Calculated properties

Q: What does r²SCAN+rVV10 give for tetragonal Au2 Ba1 Bi1 Sn1 (I-4m2, no. 119)?
A: The magnitude of CQ(Au) is 198 MHz and the highest zero-field quadrupole resonance frequency of the Au nuclei is 99.1 MHz.